Calculated properties

cubic intermetallic MgPt₂ (No. 227), in the MgNi₂ lattice
functional: DFT-r2SCAN
average distance from each atom to its closest neighbor: 2.519 Å
mean bond length between the Pt site and its 6 nearest neighbours: 2.382 Å

tetragonal intermetallic VNb₅Sn₂ (No. 115), (100) in-plane biaxial strain of -0.8%
functional: DFT-r2SCAN
remark: doubtful: the cells may differ in a second way, such as a distortion that only some of them made, so their differences needn't come from the stated change
average distance from each atom to its closest neighbor: 2.650 Å
minimum first-shell coordination distance d_min of Sn: 2.906 Å
largest Sn–ligand distance in the first coordination shell: 2.957 Å
strain perpendicular to the (100) plane: 1.496 %

monoclinic Hf₄CN₃ (No. 15), under +3% shear between [010] and [100]
functional: DFT-r2SCAN
average distance from each atom to its closest neighbor: 2.244 Å
minimum first-shell coordination distance d_min of N: 2.246 Å
largest N–ligand distance in the first coordination shell: 2.323 Å

tetragonal intermetallic Fe₂PtNi₃ (No. 123), ε_biax = -2.4% in the (001) plane, all other strains zero
functional: DFT-PBEsol
average distance from each atom to its closest neighbor: 2.454 Å
minimum first-shell coordination distance d_min of Pt: 2.503 Å
largest Pt–ligand distance in the first coordination shell: 2.606 Å

orthorhombic intermetallic Cu₄AgGa (No. 65), in the Au₄AgGa lattice
functional: DFT-r2SCAN
average distance from each atom to its closest neighbor: 2.623 Å
mean bond length between the Cu site and its 14 nearest neighbours: 3.014 Å

rhombohedral graphite (carbon), uniaxial [11̄00] strain of +2.4%, laterally clamped
functional: rev-vdW-DF2
average distance from each atom to its closest neighbor: 1.434 Å
minimum first-shell coordination distance d_min of C: 1.434 Å
largest C–ligand distance in the first coordination shell: 1.454 Å

2H delafossite silver aluminum oxide, under +2.25% shear between [0001] and [112̄0]
functional: DFT-HSE06
average distance from each atom to its closest neighbor: 1.966 Å
minimum first-shell coordination distance d_min of O: 1.921 Å
largest O–ligand distance in the first coordination shell: 2.102 Å

C2HgN2 (I-42d), +1.5% shear strain between [110] and [001]
functional: HSE06+D3
average distance from each atom to its closest neighbor: 1.332 Å
minimum first-shell coordination distance d_min of N: 1.155 Å
largest N–ligand distance in the first coordination shell: 1.156 Å